Computed values

| Crystal | Symmetry | Method | D(E) averaged from about 0.4 eV below to about 0.4 eV above E_F [states/eV per atom] |
|---|---|---|---|
| Zr2ZnAl3 | P63/mmc | r2SCAN+D3(BJ)-ATM+SOC | 0.512 |